Simulation summary

interstitial Cl in a non-crystalline In-Ga-Zn mixed oxide (In:Ga:Zn = 1:3:2 by moles of metal), at a site where it rests at charge -1 as a chloride ion, with Cl bonded to Ga at 2.42 Å, In at 2.70 Å, Zn at 2.78 Å, Fermi level at the conduction band minimum, against ½Cl2 by hybrid DFT (HSE06) (remark: a learned potential made the glass; not checked against measurements; one site in one model) -> E^f (q = -1) -0.99 eV
nitrogen substituting for oxygen in amorphous InGaZnO4, at an O site originally bonded to Ga at 1.88 Å, Zn at 2.06 Å, Ga at 2.15 Å, In at 2.18 Å, Fermi level at the conduction band minimum, against ½N2 and ½O2 by HISS (remark: a learned potential made the glass; not checked against measurements, and a related check on crystals missed; a single hole may be bound too weakly; one site in one model; may include the glass's own relaxation) -> E^f (q = 0) 4.65 eV
H_O (one H on an O site) in amorphous In-Ga-Zn oxide with In:Ga:Zn = 1:1:4, mean over sites, Fermi level at the conduction band minimum, against ½O2 and ½H2 by HSE06 (relaxed in HSE06) (remark: a learned potential made the glass; not checked against measurements; some of its traps are shallow in r2SCAN, and may ionise in a larger cell) -> E^f (q = -1) 4.51 eV
CHC(C)NCHC on Ni(111) by rev-vdW-DF2 (remark: this method missed its lab check) -> formation energy relative to CH4(g), NH3(g) and H2(g) 7.51 eV
interstitial H near the interface of SiO2 on Si0.75Ge0.25(001) strained to Si, 2.0 Å into the amorphous SiO2 from interface 2, bonded to 1 O at charge +1, bonded to 1 H at charge -1, Fermi level at the VBM of Si0.75Ge0.25, against H2 molecules by hybrid DFT (HSE06) (remark: one site in one model; the defect moves or rebonds away from this site; not checked against measurements) -> defect formation energy E_f for q = 0 1.39 eV
adsorbed Al(CH2CHCH2) on Al/Rh-terminated RhAl(110) by optB88-vdW//rev-vdW-DF2 (remark: the same calculation in rev-vdW-DF2 missed its lab check) -> reaction energy of formation from solid aluminum, gaseous CH4 and gaseous H2 1.50 eV
interstitial Cl in a non-crystalline In-Ga-Zn mixed oxide (In:Ga:Zn = 1:1:2 by moles of metal), at a site where it rests at charge -1 as a chloride ion, with Cl bonded to Zn at 2.46 Å, Zn at 2.56 Å, Zn at 2.61 Å, In at 2.72 Å, Fermi level at the conduction band minimum, against ½Cl2 by DD-PBE0 (remark: a learned potential made the glass; not checked against measurements; one site in one model) -> E^f (q = -1) -1.26 eV
F on O's site in amorphous In-Ga-Zn oxide (In:Ga:Zn = 4:1:1), at an O site originally bonded to Ga at 1.85 Å, Ga at 1.87 Å, In at 2.13 Å, Fermi level at the conduction band minimum, against ½F2 and ½O2 by DFT (r2SCAN) (remark: a learned potential made the glass; not checked against measurements; one site in one model; in a larger cell the conduction band may take its electrons; includes a lasting rearrangement of the glass) -> E^f (q = -1) 2.62 eV
interstitial O in a non-crystalline In-Ga-Zn mixed oxide (In:Ga:Zn = 1:3:6 by moles of metal), at a site where it rests at charge 0 as a peroxide ion, with O bonded to Zn at 1.92 Å, Zn at 1.95 Å, Zn at 2.24 Å, and O bonded to Zn at 1.98 Å, Zn at 2.10 Å, Fermi level at the conduction band minimum, against ½O2 by HSE06 (relaxed in HSE06) (remark: a learned potential made the glass; not checked against measurements, and a related check on crystals missed; one site in one model; includes a lasting rearrangement of the glass) -> E^f (q = -1) 0.51 eV, E^f (q = -2) -1.05 eV
BHCl adsorbed on W(110) by optB88-vdW//rev-vdW-DF2 (remark: the same calculation in rev-vdW-DF2 missed its lab check) -> formation energy relative to BH3(g), HCl(g) and H2(g) -2.99 eV
interstitial O in non-crystalline In-Ga oxide of metal ratio In:Ga = 3:1, Fermi level at the CBM, chemical potential set by ½O2, site forming a peroxide-type O–O dimer in the 0 charge state, with In neighbors at 2.09 and 2.23 Å from one atom and 2.20 and 2.22 Å from the other by DD-PBE0 (remark: a learned potential made the glass; not checked against measurements, and a related check on crystals missed; one site in one model) -> E^f (q = 0) 0.97 eV, E^f (q = -2) -0.66 eV
tailed-C7 adsorbed on Rh(111), tailed-C7: a ring of six bare carbon atoms with a seventh on it by r2SCAN+rVV10//rev-vdW-DF2 (remark: the same calculation in rev-vdW-DF2 missed its lab check; the slab's lower magnetic state isn't used) -> formation energy relative to CH4(g) and H2(g) 14.13 eV
CHCCHCHC* on Al-terminated θ-CuAl2(001) by r2SCAN+rVV10//rev-vdW-DF2 (remark: the same calculation in rev-vdW-DF2 missed its lab check) -> formation energy relative to CH4(g) and H2(g) 6.37 eV
oxygen vacancy in amorphous In2O3, mean over 13 sites with 3 In around the O site, Fermi level at the conduction band minimum, against ½O2 by hybrid DFT (HSE06) (remark: a learned potential made the glass; not checked against measurements) -> E^f (q = +2) 1.81 eV
Al(Me-amd)(CH3) adsorbed on Ru(10-15), Me-amd: N,N'-dimethylacetamidinate by RPBE//rev-vdW-DF2 (remark: the same calculation in rev-vdW-DF2 missed its lab check; some starts fell apart, so it may be short-lived) -> ΔE_f [Al(s), CH4(g), NH3(g), H2(g) reference] 3.35 eV
SiH2SiH2 on δ-Ni2Si(100), Ni-terminated, in the b < a < c axis setting by optB88-vdW//rev-vdW-DF2 (remark: the same calculation in rev-vdW-DF2 missed its lab check) -> formation energy relative to SiH4(g) and H2(g) -2.24 eV
CCHCHCO adsorbed on Ir(211) by r2SCAN+rVV10//rev-vdW-DF2 (remark: the same calculation in rev-vdW-DF2 missed its lab check) -> formation energy relative to CH4(g), H2O(g) and H2(g) 4.10 eV
CH2 adsorbed on Al-terminated RuAl(100) by r2SCAN+rVV10//rev-vdW-DF2 (remark: the same calculation in rev-vdW-DF2 missed its lab check) -> formation energy relative to CH4(g) and H2(g) 1.34 eV
O-site N in amorphous In-Zn mixed oxide ([In]:[Zn] = 1:1), n-type limit (E_F at the CBM), ½N2 and ½O2 reservoirs, O site with pre-defect bonds Zn–O 1.92, 1.96, 2.04 Å and In–O 2.21 Å by DFT (r2SCAN) (remark: a learned potential made the glass; not checked against measurements, and a related check on crystals missed; one site in one model; includes a lasting rearrangement of the glass) -> E^f (q = +1) 4.51 eV
Ni(CH2CCH2)* on Si-terminated NiSi2(111) by rev-vdW-DF2 (remark: this method missed its lab check) -> reaction energy of formation from solid nickel, gaseous CH4 and gaseous H2 2.72 eV
H interstitial near the amorphous Al2O3/amorphous SiO2 interface, 0.3 Å inside a-SiO2 from interface 2, coordinated by 1 O (q = +1) or 1 Al (q = -1), E_F = E_V of a-Al2O3, H2 molecule reference by DFT (r2SCAN) (remark: one site in one model; not checked against measurements) -> defect formation energy E_f for q = +1 -2.39 eV, defect formation energy E_f for q = -1 3.67 eV
Si-terminated TaSi2(10-12) slab with adsorbed cyclo[CCHCHCHCH] by optB88-vdW//rev-vdW-DF2 (remark: the same calculation in rev-vdW-DF2 missed its lab check) -> formation energy relative to CH4(g) and H2(g) 5.26 eV
cyclo[CH(SiH2)CHCHCHCH] adsorbed on Si/Ti-terminated C54-TiSi2(131) (axes a < b < c) by r2SCAN+rVV10//rev-vdW-DF2 (remark: the same calculation in rev-vdW-DF2 missed its lab check; an adsorbate has partly split; some starts fell apart, so it may be short-lived) -> formation energy relative to SiH4(g), CH4(g) and H2(g) 4.42 eV
O-site N in amorphous Ga-Zn mixed oxide ([Ga]:[Zn] = 1:2), n-type limit (E_F at the CBM), chemical potentials set by ½N2 and ½O2, original first shell of the O site: Ga at 1.89 Å, Zn at 1.96, 2.01 and 2.02 Å by HISS (remark: a learned potential made the glass; not checked against measurements, and a related check on crystals missed; one site in one model) -> E^f (q = +1) 5.97 eV, E^f (q = -1) 3.54 eV